Calculated properties

| compound | space group | system | functional | remark | result |
|---|---|---|---|---|---|
| Cu2CoI4 | I-42m, No. 121 | - | MACE-MPA-0 (machine-learned potential) | - | bulk modulus 17 GPa |
| Ag2CdSnSe4 | Pm, No. 6 | - | r2SCAN+rVV10 | - | volume 27.7 Å³ per atom |
| LuSbSe | I4/mmm, No. 139 | - | mBEEF | - | calculated band gap 0.00 eV |
| PbSnSeTe | R-3m, No. 166 | - | TASK | - | calculated smallest direct gap 0.750 eV |
| Pt2PdSn | P4/mmm, No. 123 | - | r2SCAN meta-GGA | - | volume 16.2 Å³ per atom |
| Ga2AlInN2As2 | Pm, No. 6 | - | HSE06 hybrid DFT | - | formation energy -0.37 eV per atom |
| Ta5Mo2 | R-3m, No. 166 | - | PET-OMAD-S (machine-learned potential) | - | lowest optical phonon at the zone centre (negative if imaginary) 99.65 cm⁻¹ |
| Cd2PbZnSTe3 | Amm2 | - | PET-OMat-S (machine-learned potential) | - | volume 31.6 Å³ per atom |
| SnGeO4 | I41md, No. 109 | - | SCAN+rVV10 | - | calculated smallest direct gap 1.780 eV |
| YHfPdCu | F-43m, No. 216 | - | r2SCAN+SOC | - | density of states within about 0.2 eV of the Fermi level 0.666 states/eV per atom |
| FePtSi2 | P4/mmm, No. 123 | - | HSE06 hybrid DFT | - | calculated band gap 0.00 eV |
| Cs4BaSr3Bi4 | I-42m, No. 121 | +1.6% (001) biaxial strain | DFT (PBEsol) | without LO-TO splitting | highest zone-center phonon 129 cm⁻¹ |
| NbTe2Br2 | P-1, No. 2 | +4.5% (001) biaxial strain | rVV10 | without LO-TO splitting | highest zone-center phonon 241 cm⁻¹ |
| VWN2 | P-62m, No. 189 | - | DFT (PBEsol) | - | formation energy -0.95 eV per atom |
| Hg2Cd3S4Se | R3m, No. 160 | +1% (0001) biaxial strain | DFT (PBEsol) | - | lowest optical phonon at the zone centre (negative if imaginary) 21.07 cm⁻¹ |
| TiPtPd2 | P4/mmm, No. 123 | - | HSEsol+SOC | - | calculated band gap 0.00 eV |